{"formula": "Ag2SiSn", "sg": "P4/mmm", "case": "on the lattice of Ag2GaSn", "xc": "HISS", "density of states within about 0.2 eV of the Fermi energy [states/eV per atom]": 0.297}